DFT results

crystal; space group; theory; remark; result
TiGa3; Pm-3m; PET-OMat-S (machine-learned potential); without LO-TO splitting; highest phonon wavenumber at q = 0 (without LO–TO splitting) 235 1/cm
Fe5Mn3; Im-3m; DFT-PBE; -; net magnetization 1.7 Bohr magnetons per atom
LiPd4AuAl2; R-3m; PET-OMat-S (machine-learned potential); -; ΔH_f -0.7 eV atom⁻¹
Ru3Mo2NiCu2; C222; PET-OMat-S (machine-learned potential); -; "G_VRH 65.24 GPa; modulus of elasticity (Hill average) 179.1 GPa; ν (Hill average) 0.372; aggregate compressional wave velocity V_P 5.521 km s⁻¹; transverse sound velocity v_t of the polycrystalline aggregate 2.490 km s⁻¹; elastic Debye temperature θ_D 351.7 K"